Simulation summary

| crystal | space group | system | theory | remark | result |
|---|---|---|---|---|---|
| MgCu2GeTe4 | I-42m | +1.5% biaxial strain parallel to (001) | DFT (r2SCAN) | without LO-TO splitting | ω_max(Γ) 252 1/cm |
| YScAg4 | C2/m | +0.5% biaxial strain parallel to (010) | DFT (r2SCAN) | - | average DOS within approximately ±0.2 eV of the Fermi level 0.383 states/eV per atom; strain energy per atom 0.319 meV atom⁻¹; mean in-plane normal stress in the tension-positive convention 0.553 GPa |